Calculated properties

Within DFT-PBE, KYSTe (R3m) (remark: without LO-TO splitting) is found to have a highest Γ-point phonon frequency of 230 cm-1.